At the DFT-LDA level, Fe2Ni12AlGa in I4/mmm (remark: doubtful: it includes the strain energy of another functional's geometry) shows a FeNi6Ga–FeNi6Al mixing energy (P4/mmm endmembers as reference) of 0.950 meV per atom.